{"formula": "glassy Ga2O3", "case": "Ga atom (neighbours O at 1.83, 1.83, 1.87 and 1.88 Å; nearest metal Ga at 2.91 Å; 2.17 Å from the defect) at an O vacancy (charge +2; the missing O was bonded to 4 Ga; nearest metals Ga at 2.1 Å, Ga at 2.2 Å, Ga at 2.3 Å, Ga at 2.4 Å and Ga at 3.3 Å)", "xc": "r2SCAN", "remark": "not checked against measurements; a learned potential made the glass; without the cell's charged background, about 0.2 eV higher per unit of positive charge; with the core hole its sign may differ", "initial-state gallium 1s core-electron binding energy minus its mean value in the film without defects [eV]": 0.47, "defect-induced initial-state shift in the Ga 1s binding energy of the same atom [eV]": 0.44}
{"formula": "amorphous InGaZnO4", "case": "Ga atom (with a share of the trapped electrons; neighbours O at 1.85, 1.90 and 1.93 Å; nearest metal In at 2.91 Å; 3.12 Å from the defect) at an O vacancy holding one H (charge -1; as H on metal; the missing O was bonded to 2 In and 1 Ga; nearest metals In at 1.9 Å, In at 2.5 Å, Ga at 3.1 Å, Ga at 3.7 Å and Ga at 3.8 Å)", "xc": "r2SCAN", "remark": "not checked against measurements; a learned potential made the glass; it may ionize in a larger cell; metals trap two of the electrons, and in HSE06 such forms are almost never as stable as charge +1; without the cell's charged background, about 0.2 eV higher per unit of positive charge; with the core hole its sign may differ", "initial-state gallium 1s core-electron binding energy minus its mean value in the film without defects [eV]": 0.09, "defect-induced initial-state shift in the Ga 1s binding energy of the same atom [eV]": 0.11}
{"formula": "amorphous 1:1:2 indium-gallium-zinc oxide", "case": "Ga atom (neighbours O at 1.77, 1.83, 1.86 and 2.06 Å; nearest metal Ga at 2.74 Å; 3.21 Å from the defect) at an O vacancy (charge +2; the missing O was bonded to 2 Ga and 1 Zn; nearest metals Zn at 1.9 Å, Ga at 2.2 Å, Zn at 2.5 Å, Zn at 2.6 Å and Ga at 2.9 Å)", "xc": "r2SCAN", "remark": "not checked against measurements; a learned potential made the glass; includes a lasting rearrangement of the glass; without the cell's charged background, about 0.2 eV higher per unit of positive charge; with the core hole its sign may differ", "initial-state gallium 1s core-electron binding energy minus its mean value in the film without defects [eV]": 0.23, "defect-induced initial-state shift in the Ga 1s binding energy of the same atom [eV]": 0.58}
{"formula": "amorphous In-Ga-Zn oxide (In:Ga:Zn = 1:3:2)", "case": "Ga atom (bonded to 4 O; 3.91 Å from the defect) at an O vacancy (charge 0; the missing O was bonded to 1 In, 1 Ga and 1 Zn; nearest metals Zn at 1.7 Å, In at 2.0 Å, Ga at 2.6 Å, Zn at 3.2 Å and Ga at 3.6 Å)", "xc": "r2SCAN", "remark": "not checked against measurements; a learned potential made the glass; with the core hole its sign may differ", "initial-state gallium 1s core-electron binding energy minus its mean value in the film without defects [eV]": 0.31, "defect-induced initial-state shift in the Ga 1s binding energy of the same atom [eV]": 0.09}